DFT results

| crystal | symmetry | case | functional | remark | result |
|---|---|---|---|---|---|
| BN | #216 | O in an interstitial position (O_{i}) | HSE06 | a lower state may be missing; the host's gap may be too narrow; this method missed its lab check | charge-state transition level (+/0) referenced to the VBM 1.38 eV; charge-state transition level (+/0) under the CBM 4.41 eV |
| Co substituting for W adjacent to V_S in free-standing monolayer 2H-WS2 | - | - | dielectric-dependent range-separated hybrid r²SCAN | such values missed their lab check | charge-state transition level (−/2−) referenced to the VBM 3.10 eV; charge-state transition level (−/2−) under the CBM -0.17 eV; (-1/-2) transition level referenced to vacuum -3.33 eV |